| crystal | symmetry | method | valence spin splitting [meV] | conduction spin splitting [meV] | conduction spin splitting coefficient α [eV Å] |
|---|---|---|---|---|---|
| RbSb(SO4)2 | R32 | r2SCAN + SOC | 6 | 17 | 0.10 |